* c-[C(CH(CH3)2)CH(O)CHC(CH3)CHCH]* → c-[C(CH(CH3)2)CH(O)CHC(CH2)CHCH]* + H* on Ru(0001): harmonic transition-state theory on RPBE//rev-vdW-DF2 log10(kf/s⁻¹) at 200 °C 11.5, log10(kf/s⁻¹) at 300 °C 11.8, log10(kf/s⁻¹) at 400 °C 12.0, log10 of the reverse reaction rate per site in s⁻¹ at unit coverages and 300 °C 6.6
* dissociation step *MoO(CH3)Cl3 → *MoOCl3 + *CH3 on the (111) facet of Mo: harmonic transition-state theory on optB88-vdW//rev-vdW-DF2 (remark: the same calculation in rev-vdW-DF2 missed its lab check on barriers; only an estimate, as no saddle converged; a reactant or product has no intact minimum; further bonds break past the saddle) log10(kf/s⁻¹) at 200 °C 4.5, log10(kf/s⁻¹) at 300 °C 6.3, log10(kf/s⁻¹) at 400 °C 7.5